{"compound": "clean α-Al2O3(0001) surface", "system": "N atom (bonded to H, C and Si, and to Al of the surface; one of 2 alike) of intact adsorbed SiH2(NHtBu)2, coverage 0.73 per nm²", "method": "r²SCAN+rVV10", "remark": "partly dissociated, with a bond stretched by over 18%; a bond of the surface opens", "N-H bond distance [Å]": 1.02, "N-C bond distance [Å]": 1.50, "N-Si bond distance [Å]": 2.03, "N(adsorbate)-Al(surface) bond distance [Å]": 1.88, "height h above the top non-H atom of the adsorbate-free slab [Å]": 2.3}
{"compound": "Pb on free-standing divacancy graphene", "system": "at its deepest site", "method": "r²SCAN+rVV10", "distance from the sheet's mid-plane [Å]": 1.53, "QTAIM charge of Pb [e]": 0.85, "site-projected moment of Pb (Hirshfeld scheme) [μ_B]": 0.00, "total magnetic moment [μ_B]": 0, "shortest Pb–C distance d_min [Å]": 2.38}
{"compound": "clean Cu(111) surface", "system": "surface Cu atom (bonded to 9 Cu, and to S of the adsorbate; 0.1 Å above the adsorbate-free surface's top heavy atom; one of 3 alike) beside reacted COS (split into CO (on Cu) and S (on Cu)), coverage 1.14 per nm²", "method": "r²SCAN ΔSCF on r²SCAN+rVV10 geometries", "remark": "its lab check passed, but had no case like this; other products may be lower", "Cu 2p3/2 core-level binding energy (CLBE, Fermi-level reference, aligned to one measured peak) [eV]": 932.72, "Cu 2p3/2 BE shift from the substrate signal [eV]": -0.09, "initial-state component of the Cu 2p3/2 binding energy shift with respect to the substrate line [eV]": 0.01, "final-state term of ΔE_B(Cu 2p3/2) relative to the substrate peak [eV]": -0.10}
{"compound": "sinoite (Si2N2O)", "system": "V_N-H_i pair, charge +1, spin 1/2, about C1 symmetry, nucleus: N with 3 Si at 1.69 to 1.74 Å, 1.69 Å from the atom with the most spin", "method": "HSE06", "remark": "this charge is never the stable one", "¹⁴N Fermi contact hyperfine constant [MHz]": 15.3, "¹⁴N anisotropic hyperfine constant b (A∥ = a + 2b) [MHz]": 4.60, "¹⁴N quadrupole coupling constant e²qQ/h [MHz]": -1.78, "asymmetry parameter η": 0.17, "atomic spin population (Voronoi partitioning) [electrons]": 0.084, "s-orbital spin population in the atom's PAW sphere [electrons]": 0.006}